{"formula": "Cl-doped amorphous Ga-Zn-O (one Cl_O, Ga:Zn = 1:1)", "case": "relative to half a molecule each of Cl2 and O2, electron chemical potential at the CBM, O site with original nearest neighbours Ga at 1.84, 1.89 Å and Zn at 1.91 Å", "xc": "HSE06 (relaxed in HSE06)", "remark": "a learned potential made the glass; not checked against measurements; one site in one model; includes a lasting rearrangement of the glass", "formation energy (charge -1) [eV]": 2.35}
{"formula": "monoclinic (P21/c) ZrO2 with Y on 6.25% of the cation sites, Sc on 6.25% of the cation sites and compensating vacancies on 3.12% of the O sites", "case": "stress-free, one quasi-random Zr28Y2Sc2O62 cell", "xc": "r2SCAN+rVV10", "mean static permittivity (at fixed strain)": 19.1, "lowest principal static permittivity (at fixed strain)": 16.5, "middle principal static permittivity (at fixed strain)": 19.5, "highest principal static permittivity (at fixed strain)": 21.2}
{"formula": "gas-phase ion-pair formation e⁻ + AlMeBr → AlMe⁺ + Br⁻ + e⁻", "xc": "CCSD(T)//ωB97X-D3(BJ)", "remark": "not checked against measurements", "thermochemical threshold energy at 0 K [eV]": 7.45}
{"formula": "reaction Ni(dmap)* → Ni(CH3N(CH3)CH2C(CH3)O)* + H* on Si-terminated NiSi2(111)", "case": "dmap: 1-dimethylamino-2-propoxide", "xc": "harmonic transition-state theory on rev-vdW-DF2", "remark": "this method missed its lab check on barriers; the barrier may be too low, as DFT didn't follow the whole path", "log10 of the forward rate constant in s⁻¹ (200 °C)": -0.5, "log10 of the forward rate constant in s⁻¹ (300 °C)": 1.9, "log10 of the forward rate constant in s⁻¹ (400 °C)": 3.6, "log10 of the backward rate constant in s⁻¹ (300 °C, per site at unit coverages)": 6.8}